Calculated properties

1. Ti6CSb2 (space group P-62m), neutral vacant antimony site, 27-site supercell: optPBE-vdW DOS within ~0.4 eV of EF 0.907 states/eV per atom
2. Sn4Te5 (space group P-3m1): DFT-r2SCAN DOS within ~0.4 eV of EF 0.452 states/eV per atom
3. Ti3Ni2Au3 (space group P-62m), tantalum incorporated on the titanium sublattice, 1 out of 9: DFT-r2SCAN (remark: doubtful: the average over energy may be far from the value at the Fermi level itself, and can even change the other way) DOS within ~0.4 eV of EF 0.787 states/eV per atom
4. Nb2GaC MAX phase, oxygen incorporated on the carbon sublattice, 1 out of 8: HSEsol DOS within ~0.4 eV of EF 0.332 states/eV per atom